* BaTiO3 (C2221, #20), H_i: r2SCAN with HSE06 band edges (remark: further charges may be stable) (+/0) CTL above the VBM 3.51 eV, (+/0) CTL below the CBM 0.09 eV
* Sr3SbBO3 (P63/mmc, #194), C_Sb: HSE06 (2+/+) CTL above the VBM 0.27 eV, (2+/+) CTL below the CBM 2.65 eV, (+/0) CTL above the VBM 1.10 eV, (+/0) CTL below the CBM 1.83 eV, (0/-) CTL above the VBM 1.69 eV, (0/-) CTL below the CBM 1.24 eV
* SrZr6O2F22 (P63mc, #186), Cl_O, Wyckoff position 2b at (1/3, 2/3, 0.35): r2SCAN with HSE06 band edges (remark: The perfect crystal gains by a distortion that a defect or a carrier set off in another calculation, so it is probably unstable at 0 K, and these numbers are for the undistorted form) (+/0) CTL above the VBM 5.49 eV, (+/0) CTL below the CBM 1.29 eV
* ZnP2S6 (C2/c), In on Zn's site: HSE06 (+/-) CTL above the VBM 1.87 eV, (+/-) CTL below the CBM 1.18 eV, (-/3-) CTL above the VBM 2.14 eV, (-/3-) CTL below the CBM 0.91 eV
* C6H5Cl2NaO4S (P21/c, #14), Vac_Cl: DD-RSH-CAM (+/0) CTL above the VBM 0.45 eV, (+/0) CTL below the CBM 6.26 eV, (0/-) CTL above the VBM 4.92 eV, (0/-) CTL below the CBM 1.80 eV
* c-BN, nearest-neighbor Vac_B–C_B pair: r2SCAN (+/0) CTL above the VBM 0.60 eV, (0/-) CTL above the VBM 1.76 eV, (-/2-) CTL above the VBM 2.53 eV
* periclase (MgO), nearest-neighbor N_O–F_O pair: r2SCAN (remark: F_O–N_O(+4) may not be converged) (4+/2+) CTL above the VBM -1.02 eV
* hexagonal perovskite Ba5Ta4O15, O_i: DD-RSH-CAM (remark: further charges may be stable) (0/2-) CTL above the VBM 4.36 eV, (0/2-) CTL below the CBM 1.27 eV
* Ca3Ge2P4 (P21/c, #14), Si_P, at (0.49, 0.2, 0.77) on a 4e lattice site: r2SCAN with HSE06 band edges (0/-) CTL above the VBM 0.47 eV, (0/-) CTL below the CBM 0.90 eV
* Hf3O3N2 (Cm), interstitial Hf: r2SCAN with HSE06 band edges (4+/3+) CTL above the VBM 2.59 eV, (4+/3+) CTL below the CBM 1.84 eV, (3+/2+) CTL above the VBM 2.94 eV, (3+/2+) CTL below the CBM 1.49 eV
* Mg2CdS3 (Fdd2, #43), H_i: DD-RSH-CAM (+/-) CTL above the VBM 3.05 eV, (+/-) CTL below the CBM 1.42 eV
* MgCN2 (R-3m, #166), Sc_Mg: HSE06 (remark: further charges may be stable) (+/-) CTL above the VBM 3.84 eV, (+/-) CTL below the CBM 1.24 eV, (-/2-) CTL above the VBM 4.62 eV, (-/2-) CTL below the CBM 0.46 eV
* clinopyroxene CaZnGe2O6 (C2/c), Zn vacancy: HSE06 (2+/+) CTL above the VBM 1.09 eV, (2+/+) CTL below the CBM 3.41 eV
* InAlTe3 (Cc, #9), Te_Al: r2SCAN+rVV10 with HSE06 band edges (remark: further charges may be stable) (0/-) CTL above the VBM 0.71 eV, (0/-) CTL below the CBM 0.89 eV, (-/3-) CTL above the VBM 1.46 eV, (-/3-) CTL below the CBM 0.15 eV
* tetragonal LiBO2, Si_B: DD-RSH-CAM (remark: further charges may be stable) (+/-) CTL above the VBM 8.96 eV, (+/-) CTL below the CBM 2.73 eV, (-/2-) CTL above the VBM 10.50 eV, (-/2-) CTL below the CBM 1.19 eV, (2-/3-) CTL above the VBM 10.76 eV, (2-/3-) CTL below the CBM 0.93 eV
* Cu2CdGeTeS3 (Cm), Cu vacancy: HSE06 (0/-) CTL above the VBM 0.05 eV, (0/-) CTL below the CBM 1.15 eV